First-principles data

| formula | space group | system | functional | remark | E_surf [J m⁻²] |
|---|---|---|---|---|---|
| Ba₃Sc₂IrO₉ (barium scandium iridium oxide) | P-3m1, trigonal | (02-21) surface | r²SCAN | - | 1.32 |
| (001) Sc₅TiB₈O₂ surface | P2/m, monoclinic | - | r²SCAN | - | 2.08 |
| Tl₂LaBr₅ (thallium lanthanum bromide) | Pnma, orthorhombic | (001) surface | r2SCAN+rVV10 | - | 0.28 |
| (110) MgGa₂SiN₄ surface | I-42m, tetragonal | - | r²SCAN | - | 2.15 |
| (110) intermetallic Cu₆Zn₆Al surface | I4/mmm, tetragonal | - | r²SCAN | - | 1.30 |
| LiNbB4 | Immm | (011) surface | PBEsol | - | 2.18 |
| Sr₂BiF₂ (strontium bismuth fluoride) | I4/mmm, tetragonal | (103) surface | r2SCAN+rVV10 | - | 0.64 |
| (101) ordered In₀.₅Ga₀.₅Sb surface | I-42d, tetragonal | - | r2SCAN+rVV10 | - | 0.72 |
| CsTl₃Br₄ (cesium thallium bromide) | Pm-3m, cubic | (110) surface | r2SCAN+rVV10 | perhaps lowered by a distortion | 0.16 |
| NiSnO3 | R-3 | (10-17) surface | r2SCAN+rVV10 | - | 1.40 |
| KYTe₄ (potassium yttrium telluride) | P4/nbm, tetragonal | (001) surface | r2SCAN+rVV10 | - | 0.37 |
| (110) intermetallic BaMgAg₄ surface | Cmmm, orthorhombic | - | r²SCAN | - | 0.63 |